Simulation summary

Task: estimate the LAK on r2SCAN geometries result for an O atom (bonded to 4 Zn; 2.89 Å from the defect) at an O vacancy (charge 0; the missing O was bonded to 1 Ga and 2 Zn; nearest metals Zn at 1.6 Å, Ga at 1.7 Å, Zn at 1.8 Å, Zn at 2.7 Å and Zn at 3.3 Å) in amorphous InGaZnO4 (remark: such values missed their lab check; a learned potential made the glass).
Answer: quadrupole coupling C_Q of ¹⁷O -1.43 MHz